* InZn₃Ag₄La₂ (Amm2): GGA-PBEsol (remark: doubtful: the cell and its end members may not have kept one structure) energy relative to the composition-weighted average of LaAg₂Zn₂ and LaAg₂In₂ in their I4/mmm forms 8.240 meV per atom
* In₃ZnAg₄La₂ (Amm2): PET-OMAD-S (machine-learned potential) (remark: doubtful: the cell and its end members may not have kept one structure) energy relative to the composition-weighted average of LaAg₂Zn₂ and LaAg₂In₂ in their I4/mmm forms -8.013 meV per atom